With RPBE//r2SCAN+rVV10, we obtain for the reaction GeH4(g) + Cl* → H* + GeH3Cl(g) (exchange with a surface group; the two bonds swap partners) at a surface Si atom on Cl-covered Si(001)-2×1, strained by +3.0% in its plane (2.51 nm² cell) (remark: not checked against measurements) a surface reaction barrier from the adsorbed reactant, E_act of 1.98 eV, an apparent activation energy (TS relative to the separated reactants) of 2.09 eV, a reverse activation energy from the adsorbed products of 1.26 eV and an overall kinetic barrier for reaction and desorption (largest cumulative climb between any state and a later one) of 2.09 eV.